Computed values

Nb₂S₅ (C2) / DFT (PBE) / formation energy from the elements: -0.70 eV atom⁻¹
PdPtK₄C₄ (P3̄m1) / PET-OMat-S (machine-learned potential) / formation energy from the elements: -0.10 eV atom⁻¹
Cr₂F₅ (C2/c) / DFT (PBEsol) (remark: doubtful: it includes the strain energy of another functional's geometry) / formation energy from the elements: -2.39 eV atom⁻¹
Y₂GaInN₄ (P4̄2m) / DFT (PBEsol) / formation energy from the elements: -1.00 eV atom⁻¹